Simulation summary

Task: estimate the DFT-PBEsol result for CaMg2Ag2 [I4/mmm] (+1% equibiaxial strain in (100)) (remark: doubtful: the k-mesh, or the interpolation on it, may be too coarse).
Answer: strain energy 0.890 meV per atom and mean biaxial stress (tension positive) 0.554 GPa

Q: What does DFT-r2SCAN give for Sc2HfN2 [Immm]?
A: The lowest Γ-point phonon frequency excluding acoustic modes (imaginary reported as negative) is 155.6 1/cm.

Task: estimate the WC result for Ti2N2O [I4/mmm] (remark: doubtful).
Answer: direction-averaged hole mass mh (harmonic mean) 0.501 m_0

Task: estimate the r2SCAN+D4 result for NaH2I [P21/m].
Answer: electron effective mass m* 0.53 m_0

Task: estimate the HISS result for AuZn2Al6 [P-62m] (using the NiZn2Al6 cell parameters).
Answer: DOS near EF (about ±0.2 eV) 0.211 states/eV per atom

Task: estimate the WC result for YAgZn2 [Fm-3m] (remark: doubtful: it includes the strain energy of another functional's geometry).
Answer: E_f -0.3 eV/atom

Task: estimate the rMS-RPBEl result for Ca2BiSb2 [Immm] (-1.2% equibiaxial strain in (100)).
Answer: atomic volume 31 Å3/atom

Q: What does r2SCAN+SOC give for Cu3AuN [Pm-3m]?
A: The atomic volume is 12 Å3/atom.

Task: estimate the PET-MAD-S 1.6+D3(BJ) (machine-learned potential) result for Cd2HgZnSe4 [P3m1].
Answer: lowest Γ-point phonon frequency excluding acoustic modes (imaginary reported as negative) 21.24 1/cm, mean κ_lat (T = 300 K) 1.065 W/m-K, lattice thermal conductivity perpendicular to the c axis at room temperature 1.313 W/m-K, phonon thermal conductivity along the c-axis at room temperature 0.569 W/m-K and direction-averaged lattice contribution to the thermal conductivity at room temperature with every element isotopically pure 1.075 W/m-K

Task: estimate the PET-OMAD-S+D3(BJ) (machine-learned potential) result for HgGaAlSe4 [I-4].
Answer: C44 31.98 GPa, highest Γ-point phonon frequency of the simulation cell 386.3 1/cm, Poisson's ratio νH in the Hill approximation 0.280, longitudinal acoustic velocity (polycrystalline average) 3.397 km/s, aggregate shear-wave velocity VS 1.879 km/s and Debye temperature derived from elastic moduli 215.9 K

Q: What does DFT-r2SCAN give for Rh5Sn3 [Cmmm]?
A: The a-axis lattice constant is 7.337 angstrom, the cell parameter along the b axis is 8.411 angstrom, the c is 4.141 angstrom, the ρ is 11.31 g/cc and the mean nearest-neighbour distance is 2.693 angstrom.

Q: What does LAK give for BaCrNiAs2 [I-4m2] (P = 8 GPa) (remark: doubtful)?
A: The DOS near EF (about ±0.2 eV) is 0.252 states/eV per atom, the spin polarization ratio near the Fermi energy is 95.86 % and the highest spin moment of any atom is 2.925 μ_B.

Task: estimate the DFT-r2SCAN result for MgIr2Sn2 [P-3m1] (+0.75% equibiaxial strain in (11-20)).
Answer: atomic volume 19 Å3/atom

Task: estimate the PBE0 result for Sc2AlN3 [I4/mmm] (+2% biaxial (001) strain at constant perpendicular cell length).
Answer: calculated band gap 2.1 eV

Q: What does PET-OMat-S (machine-learned potential) give for Cr7Ge [Pm-3] (+1% equibiaxial strain in (001))?
A: The strain energy is 2.896 meV per atom and the mean biaxial stress (tension positive) is 3.918 GPa.

Task: estimate the BEEF-vdW result for TaPt6Sn [P4/mmm].
Answer: DOS near EF (about ±0.2 eV) 0.548 states/eV per atom

Q: What does DFT-r2SCAN give for Hg2SnGeAs2P2 [C2]?
A: The highest Γ-point phonon frequency of the simulation cell is 336.5 1/cm and the mixing energy relative to Hg2SnGeP4 and Hg2SnGeAs4 in the I-4 structure is 5.463 meV per atom.

Q: What does DFT-PBEsol give for FeCo3Ni2Zn2N2 [Fmmm]?
A: The B0 is 198 GPa.

Q: What does DSH give for Ba2AlNbO6 [Fm-3m] ([111] axis strained uniaxially by +1.2%)?
A: The calculated min. direct gap is 5.543 eV.

Q: What does DFT-r2SCAN give for Hg5Se2Te3 [R3m] (-0.75% uniaxial strain along [1-100])?
A: The a-axis lattice constant is 4.522 angstrom, the c is 55.60 angstrom, the ρ is 7.766 g/cc, the mean nearest-neighbour distance is 2.753 angstrom, the distance from selenium to the closest atom in its first coordination shell is 2.669 angstrom and the distance from Se to its farthest first-shell neighbor is 2.737 angstrom.

Task: estimate the DFT-PBEsol result for V4SiC2P [P-6m2].
Answer: DOS near EF (about ±0.2 eV) 0.591 states/eV per atom, Hill shear modulus 131.6 GPa, E_Hill 331.2 GPa, C11 350.8 GPa, C12 139.9 GPa and C13 181.4 GPa

Q: What does PET-OMat-S (machine-learned potential) give for Ag3Sb [Pmmn] (+0.75% equibiaxial strain in (010))?
A: The lowest Γ-point phonon frequency excluding acoustic modes (imaginary reported as negative) is 21.71 1/cm.

Q: What does PET-OMat-S (machine-learned potential) give for SnSi7 [Pmm2]?
A: The mean κ_lat (T = 300 K) is 38.14 W/m-K and the direction-averaged lattice contribution to the thermal conductivity at room temperature with every element isotopically pure is 40.98 W/m-K.

Task: estimate the r2SCAN+SOC result for Ag2GeTe3 [Cmc21].
Answer: E_f -0.1 eV/atom